Computed values

| compound | space group | case | theory | remark | surface energy γ [J/m2] |
|---|---|---|---|---|---|
| cesium mercury gallium telluride (CsHg2GaTe4) | I222 | (001) surface plane, 9.4 Å thin film | r2SCAN+D4+SOC | doubtful: it includes the strain energy of another functional's geometry | 0.18 |
| calcium tungsten nitride (Ca3WN3) | P63/m | (0001) surface plane, 7.5 Å thin film | HSE06 | doubtful: it includes the strain energy of another functional's geometry | 0.54 |
| Sc6Se2S3 | C2/m | (010) surface plane, 16.4 Å thin film | LDA | doubtful: it includes the strain energy of another functional's geometry | 1.33 |
| ThSb | Pm-3m | (110) surface, 8.1 Å film | PET-MAD-S 1.6 (machine-learned potential) | - | 0.79 |
| beryllium zinc sulfide (BeZnS2) | Pna21 | (100) surface plane, 6.2 Å thin film | WC | doubtful: it includes the strain energy of another functional's geometry | 0.67 |
| alpha-CV2 | - | (110) surface plane, 10.6 Å thin film | r2SCAN | - | 3.33 |
| cobalt nickel arsenide (CoNiAs) | P-62m | (10-10) surface plane, 5.2 Å thin film | SG4 | doubtful: it includes the strain energy of another functional's geometry | 1.73 |
| intermetallic MgZr3Co2 | P4/mmm | (110) surface plane, 6.5 Å thin film | PET-OMat-S (machine-learned potential) | - | 1.11 |